DFT results

Formula; Space group; Method; Mean interlayer distance [Å]
MnTaTe2; P21/c, monoclinic; rVV10; 7.554
ZrTeS4; P2/m, monoclinic; HSE06+D3; 5.970
NbMoS2Se2; Cm; r2SCAN+D3(BJ); 6.144
SnGeSSe3; P21/m, monoclinic; HSE06+D3; 6.300
PtSSe; Pm, monoclinic; HSE06+D3; 5.223
Cu2Sb2Se5; C2/m, monoclinic; r2SCAN+D3(BJ); 8.631
GaInSe3; P21/m, monoclinic; rVV10; 5.114
ZrS2I2; C2/m, monoclinic; HSE06+D3; 7.186
InSbSTe2; Pm; HSE06+D3; 9.919
TaPt3TeSe7; Pm, monoclinic; r2SCAN+D3(BJ); 5.864
WTaS3Te; Cm, monoclinic; r2SCAN+D3(BJ); 6.584
TaSn2TiS8; P2/m, monoclinic; r2SCAN+D3(BJ); 5.808
Hf4NbS10; C2/m; r2SCAN+D3(BJ); 5.868
SnI2; C2/m, monoclinic; r2SCAN+rVV10; 5.857
Pt2Se3Te; P21/m, monoclinic; r2SCAN+D3(BJ); 10.48
SbS2; C2/m, monoclinic; HSE06+D3; 5.184
Bi2Sb2STe5; P2/m; HSE06+D3; 10.18
SnGeSe4; C2/c; HSE06+D3; 6.307
HfZrTiTe6; Cm; r2SCAN+D3(BJ); 6.661
Ga5InSe5S; Cm, monoclinic; HSE06+D3; 8.201
SnKFI2; P21/m, monoclinic; HSE06+D3; 8.721
Nb2TiSnS8; Cm, monoclinic; r2SCAN+D3(BJ); 5.790
AsP; C2/m, monoclinic; rVV10; 3.905
Pt2S3Se; C2/m; HSE06+D3; 5.667